gas-phase dissociative ionization e⁻ + ZnCpEt → ZnEt⁺ + Cp + 2 e⁻ | r²SCAN-D4//ωB97X-D3(BJ) (remark: not checked against measurements) | thermochemical threshold at 0 K 9.98 eV